DFT results

insertion channel of the gas-phase SiF2 + SiH(CH3)3 reaction leading to CH3Si(CH3)2SiHF2 by ωB97X-D3(BJ) => reaction entropy at 298 K and 1 bar -154.6 J/(mol K), zero-point contribution to the reaction enthalpy 7.4 kJ/mol
ligand redistribution NbBr5(g) + SiH2I2(g) → NbBr4I(g) + SiH2BrI(g) by ωB97X-D3(BJ) => reaction entropy at 298 K and 1 bar 13.7 J/(mol K), zero-point contribution to the reaction enthalpy 0.4 kJ/mol
insertion channel of the gas-phase SiF2 + SiH2I2 reaction leading to SiHF2SiHI2 by ωB97X-D3(BJ) => reaction entropy at 298 K and 1 bar -162.3 J/(mol K), zero-point contribution to the reaction enthalpy 7.4 kJ/mol
insertion channel of the gas-phase GeH2 + Si(CH3)4 reaction leading to CH3GeH2Si(CH3)2CH3 by ωB97X-D3(BJ) => reaction entropy at 298 K and 1 bar -130.3 J/(mol K), zero-point contribution to the reaction enthalpy 14.1 kJ/mol